First-principles data

substrate-free HfO<sub>2</sub> film 6 cation layers thick, cut parallel to the (100) plane of the monoclinic P21/c crystal, 27 Å² surface cell, 1 NH<sub>3</sub> added to each of the top and bottom faces by r²SCAN+rVV10 (remark: not checked against measurements; sensitive to the arrangement of H; the k-mesh can miss a band edge) → E<sub>vac</sub> − E<sub>VBM</sub> averaged over both surfaces 5.45 eV, EA (average of both surfaces) 1.29 eV, calculated VBM–CBM gap (counting any surface states) 4.15 eV
dissociative (e,2e) reaction of gas-phase MoOBr<sub>3</sub> leading to neutral MoBr<sub>3</sub> and the O⁺ ion by r²SCAN-D4//ωB97X-D3(BJ) (remark: not checked against measurements) → thermochemical threshold at 0 K 20.03 eV
HCN* → CN* + H* on the Al-terminated RuAl(100) surface by optB88-vdW//rev-vdW-DF2 (remark: the same calculation in rev-vdW-DF2 missed its lab check; the saddle has no imaginary mode on a rigid slab) → barrier height from the adsorbed reactant to the transition state 0.98 eV, apparent activation barrier, referenced to the gas-phase reactant -0.52 eV
gaseous CuF(OH), name: fluoro(hydroxo)copper by binary-encounter-Bethe (BEB) theory on Hartree-Fock orbitals with an ωB97M-V threshold (remark: not checked against measurements; Hartree-Fock's electronic state may differ from DFT's) → maximum total electron-impact ionization cross section 5.55 Å², electron energy at which the ionization cross section peaks 115 eV